DFT results

AlCr2S4 (space group Fd-3m) | r2SCAN meta-GGA | stiffness coefficient c11: 120 GPa | stiffness coefficient c12: 73.0 GPa | stiffness coefficient c44: 51.1 GPa
TaNbW4 (space group C2/m) | r2SCAN meta-GGA | stiffness coefficient c46: 0.6 GPa
Sc3N2 (space group R-3m) | r2SCAN meta-GGA | stiffness coefficient c11: 303 GPa | stiffness coefficient c12: 68.7 GPa | stiffness coefficient c13: 35.0 GPa | stiffness coefficient c33: 238 GPa | stiffness coefficient c44: 20.3 GPa | stiffness coefficient c14: -8.6 GPa
Y2PtSn2 (space group C2/m) | r2SCAN meta-GGA | stiffness coefficient c11: 164 GPa | stiffness coefficient c12: 58.6 GPa | stiffness coefficient c13: 48.3 GPa | stiffness coefficient c22: 142 GPa | stiffness coefficient c23: 79.7 GPa | stiffness coefficient c33: 132 GPa
La2MnScSe6 (space group P2_1/c) | r2SCAN+rVV10 | stiffness coefficient c44: 40.5 GPa | stiffness coefficient c55: 25.9 GPa | stiffness coefficient c66: 30.7 GPa | stiffness coefficient c15: 3.2 GPa | stiffness coefficient c25: 0.9 GPa | stiffness coefficient c35: -0.7 GPa
C11H18EuI2N4O3 (space group P-1) | r2SCAN+rVV10 | stiffness coefficient c11: 18.9 GPa | stiffness coefficient c12: 11.0 GPa | stiffness coefficient c13: 10.3 GPa | stiffness coefficient c22: 19.1 GPa | stiffness coefficient c23: 13.0 GPa | stiffness coefficient c33: 30.0 GPa
CsIO4 (space group Pnma) | r2SCAN meta-GGA | stiffness coefficient c11: 21.5 GPa | stiffness coefficient c12: 14.6 GPa | stiffness coefficient c13: 8.9 GPa | stiffness coefficient c22: 30.8 GPa | stiffness coefficient c23: 11.5 GPa | stiffness coefficient c33: 31.2 GPa
Cs3Ca2I2Br5 (space group I4/mmm) | r2SCAN+rVV10 | stiffness coefficient c11: 44.4 GPa | stiffness coefficient c12: 8.6 GPa | stiffness coefficient c13: 7.1 GPa | stiffness coefficient c33: 35.2 GPa | stiffness coefficient c44: 3.3 GPa | stiffness coefficient c66: 9.7 GPa
Ba4Mg3Ag2 (space group C2/m) | r2SCAN meta-GGA | stiffness coefficient c44: 10.5 GPa | stiffness coefficient c55: 8.4 GPa | stiffness coefficient c66: 13.3 GPa | stiffness coefficient c15: 0.4 GPa | stiffness coefficient c25: -2.5 GPa | stiffness coefficient c35: 1.1 GPa
TlSmP2Se6 (space group P2_1) | r2SCAN+rVV10 | stiffness coefficient c44: 21.3 GPa | stiffness coefficient c55: 14.3 GPa | stiffness coefficient c66: 17.7 GPa | stiffness coefficient c15: 1.1 GPa | stiffness coefficient c25: 2.0 GPa | stiffness coefficient c35: 1.8 GPa
AgC3N2H6S (space group P-1) | r2SCAN+rVV10 | stiffness coefficient c24: -5.4 GPa | stiffness coefficient c25: -1.9 GPa | stiffness coefficient c26: -2.9 GPa | stiffness coefficient c34: 0.2 GPa | stiffness coefficient c35: 0.8 GPa | stiffness coefficient c36: -1.3 GPa
MgHfV2O6 (space group P1) | r2SCAN+U | stiffness coefficient c44: 93.5 GPa | stiffness coefficient c55: 84.7 GPa | stiffness coefficient c66: 91.3 GPa | stiffness coefficient c14: 0.3 GPa | stiffness coefficient c15: 1.6 GPa | stiffness coefficient c16: -12.4 GPa